DFT results

We ran r²SCAN on Sc6GaN7 (space group R-3) (remark: without LO-TO splitting) and found that its top zone-centre optical mode is 610 1/cm.

We ran HSE06 on NbTaSb<sub>2</sub>O<sub>10</sub> (space group No. 38) (remark: without LO-TO splitting) and found that its top zone-centre optical mode is 1000 1/cm.

We ran MACE-MPA-0 (machine-learned potential) on Y2S3 (space group Fddd) (remark: without LO-TO splitting) and found that its top zone-centre optical mode is 311 1/cm.

We ran HSE06 on CuZr<sub>2</sub>Hf (space group No. 123) (+1.6% biaxial (001) strain at constant perpendicular cell length) (remark: without LO-TO splitting) and found that its top zone-centre optical mode is 160 1/cm.

When Cd4SSeTe2 (space group R3m) is calculated with MACE-MPA-0 (machine-learned potential) (remark: without LO-TO splitting), the top zone-centre optical mode is 246 1/cm.

When ReHf (space group No. 221) is calculated with AM05 (remark: without LO-TO splitting), the top zone-centre optical mode is 176 1/cm.

We ran PBEsol on Pt<sub>2</sub>Te (space group No. 194) (+1.5% [1-100] uniaxial strain) (remark: without LO-TO splitting) and found that its top zone-centre optical mode is 169 1/cm.

We ran r²SCAN on PtMgAs (space group No. 216) (remark: without LO-TO splitting) and found that its top zone-centre optical mode is 264 1/cm.

We ran PBEsol on alpha-GeTe (space group R3m) (-2.4% biaxial strain in the (10-10) plane) (remark: without LO-TO splitting) and found that its top zone-centre optical mode is 128 1/cm. When unstrained GeTe (rhombohedral, R3m) is measured, the highest zone-centre phonon is 123 cm⁻¹ (A1 mode, Raman).

We ran PBEsol on Zn<sub>4</sub>MgS<sub>3</sub>Se<sub>2</sub> (space group No. 160) (remark: without LO-TO splitting) and found that its top zone-centre optical mode is 379 1/cm.

We ran r²SCAN+rVV10 on GeSb<sub>2</sub>STe<sub>3</sub> (space group No. 160) (remark: without LO-TO splitting) and found that its top zone-centre optical mode is 214 1/cm.

We ran GFN1-xTB (tight binding) on In<sub>2</sub>PAs (space group No. 156) (remark: without LO-TO splitting) and found that its top zone-centre optical mode is 347 1/cm.